Calculated properties

hydroxylated monoclinic HfO₂(1̄11) at 2.3 terminal and 2.3 bridging OH per 100 Å², after adsorbing 6.1 HF per 100 Å², 1.31 nm² surface cell
functional: r2SCAN+rVV10
remark: a rebuilt layer, which a real surface needn't reach; from a provisional projection
bond-averaged F-Hf ICOHP for added F atoms with Hf coordination number 1: -5.12 eV
mean F-Hf bond order (ICOBI) for added F bonded to 1 Hf: 0.55